First-principles data

Calculations on [FeBr(H2O)5]+ in water (octahedral, quintet) with B3LYP-D4/C-PCM with 12 explicit outer waters yield a mean bond length from Fe to Br of 2.744 Å, a mean bond length from Fe to water of 2.168 Å, a number of hydrogen bonds donated to the outer waters of 9 and a number of hydrogen bonds accepted from the outer waters of 7.